We ran HSE06 hybrid DFT on the F_O–F_i center in low quartz (SiO2) (charge -1, spin 1/2, about C1 symmetry, nucleus: F with 1 Si at 1.67 Å, part of the defect, 2.8 Å from the atom with the most spin) (remark: this charge is never the stable one) and found that its net spin on the atom (in its Voronoi cell) is 0.059 electrons, its net s spin on the atom (in its PAW sphere) is 0.002 electrons and its net p spin on the atom (in its PAW sphere) is 0.027 electrons. We ran transition-state theory on optB88-vdW//r2SCAN+rVV10 on the reaction aniline → NHPh* + H* (by N-H scission, on the surface's metal atoms) on bare tetragonal W2N(001), of the β-Mo2N type (10 Pa gas pressure, 1.46 nm² cell) (remark: r2SCAN+rVV10 missed its lab check on sticking probabilities; assumes that the H is carried off; its electronic state is in doubt; the slab has a lower form; with estimated vibrations) and found that its log10 of the net rate per site in s⁻¹, ignoring competing reactions (150 °C) is 1.9, its log10 of the net rate per site in s⁻¹, ignoring competing reactions (250 °C) is 3.8, its log10 of the net rate per site in s⁻¹, ignoring competing reactions (350 °C) is 4.3 and its log10 of the net rate per site in s⁻¹, ignoring competing reactions (450 °C) is 4.3. When Si_i in 4H-SiC (4H polytype, charge -2, C1 symmetry, local vibrational mode: the 2nd highest of 4 found about its light atoms, mostly of atoms other than the defect's Si) is calculated with HSE06 at r2SCAN's lattice (remark: further local modes may be missing; may lie within the host's longitudinal optical band), the harmonic wavenumber is 975 cm-1. When the ligand transfer F* + SiCl4 → Cl* + SiFCl3, which hands Cl to a top Zn atom (originally bonded to 4 F and 1 O; already with 1 Cl in place of as many F) on fluorinated wurtzite ZnO(10-10) with 11.9 F/nm² (periodic surface cell, 1.34 nm² in area) is calculated with r2SCAN+rVV10 (remark: not checked against measurements; the surface is metastable, as it has a lower form), the adsorption energy before reaction (negative if bound) is -0.54 eV, the reaction energy (from the separated reactants to the separated products) is -0.98 eV, the reaction energy (from the separated reactants to the adsorbed products, before desorption) is -1.51 eV and the desorption energy of the gaseous product is 0.53 eV. We ran a collision-limit estimate on r2SCAN-D4//PBE0-D3(BJ) with Lindemann falloff on the gas-phase reaction H2O → OH + H (remark: not checked against measurements) and found that its log10 of an upper bound on the rate constant in s⁻¹ (300 °C, in 100 Pa of N2) is -34.9. When the elementary step Ti(NH3)Br3* → Ti(NH2)Br3* + H* at the N/Ti-terminated (100) surface of TiN is calculated with optB88-vdW//rev-vdW-DF2 (remark: this method puts whole depositions too far uphill), the reaction energy (each species adsorbed separately) is -0.67 eV. When O-substituted Ir(100) (one host atom replaced in the top layer) (off-site relaxation of O) is calculated with rev-vdW-DF2 (remark: the real surface reconstructs, unlike this one; metastable, as the impurity lies lower away from the site), the height of O above the clean surface's top atoms is 1.05 Å, the displacement of O from the lattice site is 2.38 Å, the distance from O to the nearest Ir is 2.04 Å, the Bader charge of O is -0.76 e and the largest displacement of a host atom is 0.08 Å. When Ga2Mg [#55] (r2SCAN-relaxed structure, c < a < b) is calculated with PBEsol + Boltzmann transport with a constant mean free path (remark: the same calculation in r2SCAN missed its lab check; so anisotropic that a polycrystal's value can lie far from the mean), the apparent carrier density from the size of the mean Hall coefficient at 295 K is 2.24 ×10²² cm⁻³ and the Hall mobility at 295 K per nm of mean free path is 1.68 cm²/(V s).